Calculated properties

r2SCAN with HSE06 band edges predicts that a substitutional B impurity at the N site (B$_{\mathrm{N}}$) in ordered Sc$_{0.125}$Al$_{0.875}$N in Cm (atomically ordered alloy, substitution at the 2a Wyckoff site, 4 neighbouring Al atoms, average site–Al distance 1.94 Å) (remark: the host's gap may be too narrow) has a (+/0) CTL above the VBM of 2.08 eV, a donor ionization energy (+/0) of 3.27 eV, an acceptor ionization energy (0/−) of 2.78 eV, a (0/−) CTL below the CBM of 2.57 eV, a (−/2−) CTL above the VBM of 3.51 eV and a (−/2−) CTL below the CBM of 1.84 eV.

r2SCAN+rVV10//rev-vdW-DF2 predicts that the reaction CuI* + Zn* → ZnI* + Cu* on Cu(111) (remark: the same calculation in rev-vdW-DF2 missed its lab check; no saddle, and the path may rise further; the top lies below the separated reactants or products) has a maximum energy along the proposed reaction path, relative to the separately adsorbed reactants of 0.18 eV.

r²SCAN predicts that O solute atom in the Σ7 (321)/[$\bar{1}$11] symmetric tilt GB in face-centred cubic Ir (solute replacing Ir at the GB plane, 0.83 nm² of boundary per solute atom) (remark: this method missed its lab check; the solute relaxes over 1 Å off that site) has a segregation energy relative to a substitutional site in bulk Ir (negative = favorable segregation) of -0.65 eV.

HSE06-D3//r2SCAN+rVV10 gives AlMe3 adsorbed on fluorinated bixbyite Y2O3(111), with 9.3 F per nm² (molecularly adsorbed at 0.52 per nm²) (remark: not checked against measurements; one of several forms of this termination) a binding energy relative to ½ Al2Me6(g) (negative = more stable than the free dimer) of -1.77 eV.